Computed values

bare TiN(100) versus amorphous SiO2 with 4.1 OH per nm², initial uptake of bis(ethylbenzene)molybdenum after the inhibitor acetylacetone (enol) (100 Pa; a full layer wherever it stays), precursor at 10 Pa / transition-state theory on r2SCAN+rVV10 (no better than guessing on published processes) (remark: this method missed its lab check on sticking probabilities; first steps on ideal surfaces, not a film's selectivity; one patch of a glass that a learned potential made; the limits are for a further step that takes 1 s or no time; the slab has a lower form; this approach missed its lab check on selectivity; uptake on SiO2 is rough; uptake on TiN(100) is rough) / lower end of the estimated range of log10 of the TiN(100) versus SiO<sub>2</sub> uptake-rate ratio at 150 °C -42.7 / lower end of the estimated range of log10 of the TiN(100) versus SiO<sub>2</sub> uptake-rate ratio at 250 °C -34.6 / lower end of the estimated range of log10 of the TiN(100) versus SiO<sub>2</sub> uptake-rate ratio at 350 °C -29.0 / log10(r_TiN(100)/r_SiO<sub>2</sub>) upper bound (150 °C) -41.2 / log10(r_TiN(100)/r_SiO<sub>2</sub>) upper bound (250 °C) -30.7 / log10(r_TiN(100)/r_SiO<sub>2</sub>) upper bound (350 °C) -23.5